Formula & Functional & Remark & Segregation energy from its most stable site in bulk Mo (negative if bound) [eV] \\
\hline
Al diffusion along the Σ3 (110) twist grain boundary in bcc Mo & DFT-PBEsol & the same calculation in r2SCAN missed its lab check & 0.05 \\